Calculated properties

## amorphous In-Ga oxide (In:Ga = 3:1), In atom (with a share of the trapped electrons; neighbours O at 2.07, 2.09 and 2.20 Å; nearest metal In at 2.71 Å; 3.1 Å from the defect) at an O vacancy holding one H (charge -1; as H on metal; the missing O was bonded to 3 In and 1 Ga; nearest metals In at 2.0 Å, Ga at 2.1 Å, In at 2.5 Å, In at 3.3 Å and In at 3.6 Å)
DFT-r2SCAN results
remark: not checked against measurements; a learned potential made the glass; it may ionize in a larger cell; metals trap two of the electrons, and in HSE06 such forms are almost never as stable as charge +1; includes a lasting rearrangement of the glass; without the cell's charged background, about 0.2 eV higher per unit of positive charge; with the core hole its sign may differ
initial-state ΔBE(In 1s) vs. the In mean in the defect-free film: 0.03 eV
initial-state chemical shift of the In 1s XPS binding energy from the same atom's defect-free value: 0.42 eV

## beta-Si3N4 (0001) surface, 6.0 OH/nm² + 6.0 NH/nm², reaction O-H* + SiMe3(NMe2) → O-SiMe3* + HNMe2 (first ligand exchange), 1.50 nm² cell
HSE06-D3(BJ)//r²SCAN+rVV10 results
remark: not checked against measurements
adsorption energy before reaction (negative if bound): -0.97 eV
reaction energy with both reactants and products at infinite separation: -1.02 eV
reaction energy at the most stable site found, from separated reactants to separated products: -1.11 eV
reaction energy ΔE, separated reactants → adsorbed products (before desorption): -1.93 eV
desorption energy of the volatile product: 0.91 eV

## Si dangling bond (three O back bonds) near the SiO2/Si(001) interface (model 2), 2.6 Å into the amorphous SiO2 from interface 1, total charge 0, reaction: Si• + H2O → Si-OH + H
HSE06 + transition-state theory with a kT/h prefactor results
remark: one path at one site in one model; not checked against measurements
log10 of the forward rate constant (s⁻¹) from the ZPE-corrected barrier at 125 °C: 2.3
log10 of the forward rate constant (s⁻¹) from the ZPE-corrected barrier at 400 °C: 6.8
log10 of the ZPE-corrected reverse rate constant in s⁻¹ at 125 °C: -5.4
log10 of the ZPE-corrected reverse rate constant in s⁻¹ at 400 °C: 2.3

## polar orthorhombic (Pca21) ZrO2 with Pb on 9.38% of the cation sites and compensating vacancies on 4.69% of the O sites, stress-free, one quasi-random Zr29Pb3O61 cell, single domain, axis 1 the long one and 3 along the polarization as counted from fluorite
DFT-HSE06 results
remark: not checked against measurements
second-order elastic constant C44: 73 GPa
second-order elastic constant C55: 51 GPa
second-order elastic constant C66: 80 GPa

## Langmuir–Hinshelwood reaction IrCl3* + SiH3* → IrCl2* + SiH3Cl* on the Si termination of IrSi(011) (axis convention b < a < c)
harmonic transition-state theory on optB88-vdW//rev-vdW-DF2 results
remark: the same calculation in rev-vdW-DF2 missed its lab check on barriers; a bond is so stretched that an adsorbate may be little more than its pieces; the path may rise further; the path may not begin at the reactant's pose; only an estimate, as no saddle converged
200 °C forward rate constant per site at unit coverages, log10(k/s⁻¹): 8.2
300 °C forward rate constant per site at unit coverages, log10(k/s⁻¹): 9.5
400 °C forward rate constant per site at unit coverages, log10(k/s⁻¹): 10.4

## hydroxylated monoclinic HfO2(001) surface bearing 7.6 bridging OH/nm², etch step HBr(g) → Br (on 1 Hf) + H (on 1 O) (HBr splitting its H-Br bond, starting over Hf and O), 1.06 nm² cell
r²SCAN+rVV10 results
remark: not checked against measurements
energy of the product relative to the separated reactants: -1.66 eV

## the gas-phase dissociative ionization e⁻ + Hf(NMe2)2(OEt) → Hf(NMe2)2 + OEt⁺ (rearranged) + 2 e⁻
r²SCAN-D4//ωB97X-D3(BJ) results
remark: not checked against measurements
0 K thermochemical threshold energy: 11.56 eV

## p(2×2)-O/Ir(111) (0.25 ML, fcc hollow), C atom (bonded to 3 H and Pt; 5.4 Å above the adsorbate-free surface's top heavy atom) of intact adsorbed Pt(MeCp)Me3, coverage 0.98 per nm²
r²SCAN on r²SCAN+rVV10 geometries results
remark: a charge-transfer final state, so the main line may lie higher
final-state Bader charge of C, including the core-hole charge: -1.04 e
Bader electrons gained by the adsorbate upon core-hole creation (overestimates the charge transfer): 0.78

## CCHCHCCHCHCH2CO adsorbed on Rh(211)
rev-vdW-DF2 results
remark: this method missed its lab check
E_form (ref. CH4(g), H2O(g), H2(g)): 7.07 eV

## reactant complex of the gas-phase abstraction Rh(cod)Cp + H → Rh(cyclo[CH2CH2CHCHCH2CHCHCH])Cp + H2, doublet; cod: 1,5-cyclooctadiene
r²SCAN-D4//ωB97X-D3(BJ) results
remark: not checked against measurements
enthalpy relative to the separated reactants at 298 K: -1.5 kJ/mol

## substrate-free Hf0.5Zr0.5O2 film with a thickness of 6 cation layers, cut parallel to the (100) plane of the polar Pca21 crystal, polar axis c, Hf and Zr in alternate planes, with 1 H2O taken up on each face per 26 Å² cell
PBEsol on r²SCAN+rVV10 geometries results
remark: not checked against measurements; sensitive to the arrangement of H
vacuum level on the side the polarization points toward minus that on the opposite side: -0.18 eV

## N-doped Pca2₁ HfO2 with N substituting on 6.25% of the anion sublattice and compensating O vacancies on 3.12% of O sites, stress-free, Hf32O58N4 cell, single domain, axis 1 the long one and 3 along the polarization as counted from fluorite
DFT-r2SCAN results
remark: not checked against measurements
second-order elastic constant C44: 81 GPa
second-order elastic constant C55: 80 GPa
second-order elastic constant C66: 110 GPa

## the aqueous cleavage of the Zr-O bond of Zr(OH)3-OSi(OH)3 (a cluster model of a silicate of Zr) by HF, 3 further explicit waters, etchant at 1 mol/L, a path on which the metal first binds the new group
r²SCAN-D4/SMD//B3LYP-D4 results
remark: this method missed its lab check; includes the metal's uptake of water; the metal may hold too few waters; forms with a further bridge, which can be much lower, were left out
Gibbs energy ΔG of the post-reactive complex relative to the reactants at infinite separation (25 °C): -58.3 kJ/mol

## the aqueous cleavage of the Ge-Si bond of GeH2(SiH3)-SiH3 (a cluster model of SiGe) by acid hydrolysis with H3O⁺, 3 further explicit waters, etchant at 1 mol/L, direct path with no adduct
ωB97M-V/SMD//B3LYP-D4 results
remark: this method missed its lab check; the change with temperature is unreliable; ωB97M-V's barriers for Ge and SiGe are far above those from measured etch rates
activation free energy at 80 °C (largest rise from the reactants or any earlier minimum): 214.8 kJ/mol
log10 of the Eyring rate constant per bond (s⁻¹) at 80 °C and 1 M etchant: -18.9
activation free energy at 160 °C (largest rise from the reactants or any earlier minimum): 229.0 kJ/mol
log10 of the Eyring rate constant per bond (s⁻¹) at 160 °C and 1 M etchant: -14.7

## indium zinc oxide (amorphous, 5 In per 1 Zn), metal with a share of the trapped electrons at interstitial H (charge -1; with two electrons trapped on metals)
DFT-r2SCAN results
remark: such values missed their lab check, which had only other elements; a learned potential made the glass; most sites may ionize in a larger cell; most sites include a lasting rearrangement of the glass; most sites are probably less stable than at charge +1
¹¹⁵In NMR quadrupolar coupling magnitude abs(C_Q), averaged over the 6 sites with 5 In–O bonds each: 231 MHz

## α-quartz SiO2 (P3221), Mg on Si's site next to N on O's site, charge +1, spin 1, about C1 symmetry
DFT-HSE06 results
remark: such values missed their lab check; not corrected for spin contamination
spin-spin dipolar zero-field splitting parameter D: 40392 MHz
magnitude of the spin-spin contribution to the fine-structure parameter E: 334 MHz

## a-Ga2O3, Ga atom (bonded to 4 O; 2.86 Å from the defect) at an O vacancy holding one H (charge -1; as H on metal; the missing O was bonded to 3 Ga; nearest metals Ga at 1.7 Å, Ga at 1.9 Å, Ga at 2.2 Å, Ga at 2.7 Å and Ga at 3.2 Å)
HSE06 on r²SCAN geometries results
remark: such values missed their lab check; a learned potential made the glass; metals trap two of the electrons, and in HSE06 such forms are almost never as stable as charge +1
⁷¹Ga NMR quadrupolar coupling parameter C_Q: 27.7 MHz

## amorphous Al2O3 film surface with an areal OH density of 7.2/nm², reaction SiMe2(NMe2)2 → SiMe2(NMe2)* + NMe2* (SiMe2(NMe2)2 = bis(dimethylamino)dimethylsilane), 1.11 nm² cell, gas at 10 Pa
transition-state theory on rev-vdW-DF2//r²SCAN+rVV10 results
remark: this method missed its lab check on sticking probabilities; one patch of a glass that a learned potential made; other bonds change too; the saddle covers only part of the step; the slab has a lower form; with estimated vibrations
log10 of the rate constant from the adsorbed state in s⁻¹ at 250 °C: -4.6

## ZnInGaO4 (R3m, #160), Pb substitutional on Zn
DFT-HSE06 results
remark: spin-orbit coupling matters here, and is left out; a charge may not be stable; the host's gap may be too narrow
(2+/1+) CTL above the VBM: 2.04 eV
(2+/1+) CTL below the CBM: 1.00 eV
(1+/0) CTL above the VBM: 2.21 eV
donor ionization energy (1+/0): 0.83 eV

## amorphous phase of In-Ga-Zn-O with 2:1:3 cation stoichiometry, O atom (neighbours Zn at 1.96 Å (which has 3 O), Zn at 1.97 Å (4 O), In at 2.20 Å (4 O); 2.6 Å from the defect) at an O vacancy (charge +1; the missing O was bonded to 1 In and 2 Zn; nearest metals Zn at 1.6 Å, In at 2.0 Å, Zn at 2.5 Å, Zn at 3.3 Å and Zn at 3.4 Å)
HSE06 on r²SCAN geometries results
remark: not checked against measurements; a learned potential made the glass; the structure isn't a minimum in HSE06; it may ionize in a larger cell; this form is never the stable one in HSE06
¹⁷O isotropic hfcc: -123 MHz
¹⁷O hyperfine tensor eigenvalue closest to zero: -99.0 MHz
intermediate-magnitude principal value of the ¹⁷O hyperfine tensor: -100 MHz
largest-magnitude principal value of the ¹⁷O hyperfine tensor: -168 MHz

## atomic H adsorbed on Si0.5Ge0.5(100)-(2×1), with one H on each dimer atom, coverage 0.82 per nm²
rev-vdW-DF2//r²SCAN+rVV10 results
remark: not checked against measurements; one random arrangement of the alloy; a bond of the surface opens
adsorption energy, defined as E(adsorbate/surface) − E(surface) − E(free adsorbate): -1.59 eV
adsorption energy referenced to half a gas-phase H2 molecule: 0.84 eV

## bare Si(111)-(2×2) surface with adatoms, reaction SiH2Cl2(g) → SiH2Cl* + Cl* (dissociative adsorption; SiH2Cl goes to the Si rest atom and Cl to the Si adatom) at an adatom and the nearest rest atom (bare Si and bare Si), 1.54 nm² cell
transition-state theory on HSE06-D3(BJ)//r²SCAN+rVV10 results
remark: r2SCAN+rVV10 missed its lab check on barriers
log10 of the gas-surface reaction rate in s⁻¹ per free site at a reactant gas pressure of 1 Torr and 400 °C: 2.7
log10 of the gas-surface reaction rate in s⁻¹ per free site at a reactant gas pressure of 1 Torr and 600 °C: 2.5
log10 of the gas-surface reaction rate in s⁻¹ per free site at a reactant gas pressure of 1 Torr and 800 °C: 2.4
log10 of the gas-surface reaction rate in s⁻¹ per free site at a reactant gas pressure of 1 Torr and 1000 °C: 2.3
base-10 logarithm of the rate constant (s⁻¹) at 400 °C, with the adsorbed state as the initial state: 9.7
base-10 logarithm of the rate constant (s⁻¹) at 600 °C, with the adsorbed state as the initial state: 10.1

## gas-phase reaction BHMe2 → BMe2 + H
ωB97M-V//PBE0-D3(BJ) results
remark: not checked against measurements
BDE_298: 437.7 kJ/mol
reaction Gibbs energy, ΔrG, at T = 298 K and p = 1 bar: 403 kJ/mol
reaction Gibbs energy, ΔrG, at T = 500 K and p = 1 bar: 378 kJ/mol
reaction Gibbs energy, ΔrG, at T = 700 K and p = 1 bar: 352 kJ/mol

## Br⁺ fragment ion production via e⁻ + CoBr(CO) → Co(CO) + Br⁺ + 2e⁻ in the gas phase
PBE0-D3(BJ)//ωB97X-D3(BJ) results
remark: not checked against measurements
0 K thermochemical threshold energy: 15.95 eV